Simulation summary

At the r2SCAN+rVV10 level, Ti<sub>2</sub>AlSi<sub>3</sub> (Amm2) shows an atomic volume of 14.4 Å³/atom.
According to DFT-r2SCAN, Zn<sub>2</sub>(PO<sub>4</sub>)(OH) (P-1) has a largest principal value of the r2SCAN BTE lattice thermal conductivity tensor at 300 K of 4.41 W m-1 K-1.
At the Boltzmann equation in r2SCAN+rVV10, with Si's mass set to 118.7 level, chalcopyrite ZnSiP<sub>2</sub> (temperature: 300, mass of: Si, mass: 118.7) shows an average lattice thermal conductivity at 300 K (BTE, r2SCAN) with the atomic mass of one element changed of 50.31 W m-1 K-1, a maximum directional κ<sub>L</sub> at 300 K from the r2SCAN phonon Boltzmann transport equation with one element's mass modified of 53.06 W m-1 K-1, a r2SCAN BTE phonon thermal conductivity κ<sub>ph</sub> in the direction of poorest heat conduction at 300 K, with one element assigned a different mass of 48.93 W m-1 K-1, a lattice thermal conductivity anisotropy κ<sub>max</sub>/κ<sub>min</sub> at 300 K with one element's mass changed (BTE, r2SCAN) of 1.08, an isotopically pure average lattice thermal conductivity at 300 K (r2SCAN, BTE, one element's mass changed) of 54.64 W m-1 K-1 and a mean relative phonon linewidth at 300 K (BTE, r2SCAN, one element's mass changed) of 0.51 %.
According to DFT-r2SCAN, Mg<sub>7</sub>Pt<sub>2</sub>Au<sub>2</sub> (I4/mmm) has a crystal density of 8.20 g cm⁻³, an energy relative to competing phases of 64 meV atom⁻¹, an atomization energy per atom of 3.34 eV atom⁻¹ and a density of states at the Fermi energy of 0.28 per eV per atom.
According to r2SCAN, from the Fermi surface, V<sub>2</sub>B<sub>3</sub> (Cmcm) has an average plasma frequency of 4.56 eV.
According to DFT-r2SCAN, CaTi<sub>2</sub>S<sub>4</sub> (P-1) has an atomic volume of 20.3 Å³/atom.
According to HSE06, with a core hole and no reference, LaBi<sub>5</sub>O<sub>9</sub> (Cm) has a mean O 1s BE (HSE06 with a core hole) of 527.01 eV.
At the r2SCAN+rVV10 level, ZrTi<sub>3</sub>As<sub>2</sub> (I4mm) shows a calculated E<sub>g</sub> of 0.00 eV.
At the r2SCAN+U level, Ba<sub>2</sub>Fe<sub>2</sub>O<sub>5</sub> (P4/mmm) shows a mean free path at which the normalized cumulative κ<sub>ph</sub> reaches 0.5 at 300 K in r²SCAN+U BTE calculations of 20.3 nm and a four-phonon contribution to the total scattering rate of heat-carrying phonons at 300 K (BTE, r2SCAN+U) of 6.6 %.
According to DFT-r2SCAN, Li<sub>2</sub>Mg<sub>3</sub>Si<sub>2</sub> (R3m) has a G-modulus of 44 GPa and a modulus of elasticity of 103 GPa.
At the DFT-HSE06 level, Sc<sub>2</sub>UO<sub>6</sub> (P321) shows a calculated smallest direct gap of 3.93 eV.
At the DFT-r2SCAN level, CsPd2Sb (Pmmn) shows a total magnetic moment per atom of 0.00 Bohr magnetons per atom.